bare monoclinic HfO2(001) substrate, ordered monolayer of the thiol C10H5F17S (R-SH → RS* + H*, R = 1H,1H,2H,2H-perfluorodecyl, H* on a surface anion), grafting density 2.53 molecules/nm², 2 per simulation cell | r2SCAN+rVV10 on rev-vdW-DF2 geometries (remark: not checked against measurements) | reaction energy per molecule relative to the uncoated surface and gas-phase molecules (negative = favorable) -2.70 eV
bare Cu(100), ordered monolayer of the amine C8H19N (R-NH2 → RNH2*, R = octyl), 5.26 molecules per nm², 2 per cell | optB88-vdW on rev-vdW-DF2 geometries (remark: not checked against measurements) | reaction energy per molecule relative to the uncoated surface and gas-phase molecules (negative = favorable) -1.50 eV
2×1 reconstruction of Si(100) with one H at each end of every dimer, ordered monolayer of the alkene C14H12 (Si-H* + R-CH=CH2 → Si-CH2CH2R*, R = biphenyl-4-yl), grafting density 3.38 molecules/nm², 2 per simulation cell | r2SCAN+rVV10 on rev-vdW-DF2 geometries (remark: not checked against measurements) | reaction energy per molecule relative to the uncoated surface and gas-phase molecules (negative = favorable) -2.02 eV
bare monoclinic WO3(001) substrate, ordered monolayer of the thiol C12H10S (R-SH → RS* + H*, R = biphenyl-4-yl, H* on a surface anion), grafting density 3.69 molecules/nm², 2 per simulation cell | rev-vdW-DF2 (remark: not checked against measurements; protons moved, so the layer isn't quite the equation's product) | reaction energy per molecule relative to the uncoated surface and gas-phase molecules (negative = favorable) -1.40 eV | monolayer formation energy per unit area from the uncoated surface and the gas (negative if favourable) -5.2 eV/nm²
OH-covered (0001) face of α-Al2O3 bearing 15.3 bridging OH groups per square nanometre, ordered monolayer of the aminosilane C16H21NSi (O-H* + R-SiMe2(NMe2) → O-SiMe2R* + HNMe2, R = biphenyl-4-yl), grafting density 2.56 molecules/nm², 2 per simulation cell | optB88-vdW on rev-vdW-DF2 geometries (remark: not checked against measurements) | reaction energy per molecule relative to the uncoated surface and gas-phase molecules (negative = favorable) -1.04 eV
clean W(110), ordered monolayer of the alcohol C12H26O (R-OH → RO* + ½ H2, R = dodecyl), grafting density 4.72 molecules/nm², 1 per simulation cell | rev-vdW-DF2 (remark: not checked against measurements) | reaction energy per molecule relative to the uncoated surface and gas-phase molecules (negative = favorable) -2.45 eV | monolayer formation energy per unit area from the uncoated surface and the gas (negative if favourable) -11.6 eV/nm² | substrate workfunction (WF) before SAM deposition 5.07 eV
clean Ru(0001), ordered monolayer of the carboxylic acid C13H10O2 (R-COOH → RCOO* + ½ H2, R = biphenyl-4-yl), grafting density 3.97 molecules/nm², 2 per simulation cell | optB88-vdW on rev-vdW-DF2 geometries (remark: not checked against measurements) | reaction energy per molecule relative to the uncoated surface and gas-phase molecules (negative = favorable) -2.30 eV
clean Mo(110), ordered monolayer of the thiol C11H22S (R-SH → RS* + ½ H2, R = undec-10-enyl), grafting density 3.58 molecules/nm², 1 per simulation cell | r2SCAN+rVV10 on rev-vdW-DF2 geometries (remark: not checked against measurements) | reaction energy per molecule relative to the uncoated surface and gas-phase molecules (negative = favorable) -3.52 eV | substrate workfunction (WF) before SAM deposition 4.76 eV
clean Cu2O(111) surface, ordered monolayer of the thiol C10H5F17S (R-SH → RS* + H*, R = 1H,1H,2H,2H-perfluorodecyl, H* on a surface anion), grafting density 3.23 molecules/nm², 1 per simulation cell | optB88-vdW on rev-vdW-DF2 geometries (remark: not checked against measurements; a non-stoichiometric surface may be more stable; includes a rearrangement of the surface) | reaction energy per molecule relative to the uncoated surface and gas-phase molecules (negative = favorable) -2.96 eV
clean Ta(110), ordered monolayer of the carboxylic acid C9H18O2 (R-COOH → RCOO* + ½ H2, R = octyl), grafting density 4.35 molecules/nm², 1 per simulation cell | rev-vdW-DF2 (remark: not checked against measurements; a carboxylate has bent over, and binds through its carbon too) | reaction energy per molecule relative to the uncoated surface and gas-phase molecules (negative = favorable) -3.91 eV | monolayer formation energy per unit area from the uncoated surface and the gas (negative if favourable) -17.0 eV/nm²
clean TiN(100) surface, ordered monolayer of the thiol C12H26S (R-SH → RS* + ½ H2, R = dodecyl), grafting density 3.74 molecules/nm², 1 per simulation cell | BEEF-vdW on rev-vdW-DF2 geometries (remark: not checked against measurements) | reaction energy per molecule relative to the uncoated surface and gas-phase molecules (negative = favorable) -1.36 eV | substrate workfunction (WF) before SAM deposition 3.15 eV
2×1 reconstruction of Ge(100) with one H at each end of every dimer, ordered monolayer of the alkyne C10H18 (Ge-H* + R-C≡CH → Ge-CH=CHR*, R = octyl), grafting density 3.13 molecules/nm², 1 per simulation cell | BEEF-vdW on rev-vdW-DF2 geometries (remark: not checked against measurements) | reaction energy per molecule relative to the uncoated surface and gas-phase molecules (negative = favorable) -2.19 eV
bare monoclinic ZrO2(-111) substrate, ordered monolayer of the thiol C2H6S (R-SH → RS* + H*, R = ethyl, H* on a surface anion), grafting density 4.51 molecules/nm², 2 per simulation cell | BEEF-vdW on rev-vdW-DF2 geometries (remark: not checked against measurements; protons moved, so the layer isn't quite the equation's product) | reaction energy per molecule relative to the uncoated surface and gas-phase molecules (negative = favorable) -0.81 eV
clean Au(111), ordered monolayer of the thiol C11H24S (R-SH → RS* + ½ H2, R = undecyl), grafting density 5.49 molecules/nm², 2 per simulation cell | optB88-vdW on rev-vdW-DF2 geometries (remark: not checked against measurements; without the metal adatoms that real thiolates bind; without the herringbone reconstruction) | reaction energy per molecule relative to the uncoated surface and gas-phase molecules (negative = favorable) -1.61 eV
bare Co(0001), ordered monolayer of the phosphonic acid C12H27O3P (R-PO(OH)2 → RPO3H* + ½ H2, R = dodecyl), 3.17 molecules per nm², 1 per cell | BEEF-vdW on rev-vdW-DF2 geometries (remark: not checked against measurements) | reaction energy per molecule relative to the uncoated surface and gas-phase molecules (negative = favorable) -1.91 eV | substrate workfunction (WF) before SAM deposition 5.13 eV
silanol-terminated (101) alpha-cristobalite SiO2 with 4.9 Q³ Si-OH sites per nm², ordered monolayer of the silanetriol C8H20O3Si (O-H* + R-Si(OH)3 → O-Si(OH)2R* + H2O, R = octyl), grafting density 4.9 molecules/nm², 2 per simulation cell | rev-vdW-DF2 (remark: not checked against measurements; the silanes aren't cross-linked) | reaction energy per molecule relative to the uncoated surface and gas-phase molecules (negative = favorable) -1.26 eV | monolayer formation energy per unit area from the uncoated surface and the gas (negative if favourable) -6.2 eV/nm²
clean anatase TiO2(101) surface, ordered monolayer of the carboxylic acid C11H5F17O2 (R-COOH → RCOO* + H*, R = 1H,1H,2H,2H-perfluorodecyl, H* on a surface anion), grafting density 2.58 molecules/nm², 1 per simulation cell | BEEF-vdW on rev-vdW-DF2 geometries (remark: not checked against measurements) | reaction energy per molecule relative to the uncoated surface and gas-phase molecules (negative = favorable) -1.75 eV
β-Si3N4(0001) with 6.0 OH and 6.0 NH per nm², ordered monolayer of the silanetriol C4H12O3Si (O-H* + R-Si(OH)3 → O-Si(OH)2R* + H2O, R = butyl), 2 molecules per nm², 1 per cell | optB88-vdW on rev-vdW-DF2 geometries (remark: not checked against measurements; the silanes aren't cross-linked) | reaction energy per molecule relative to the uncoated surface and gas-phase molecules (negative = favorable) -1.13 eV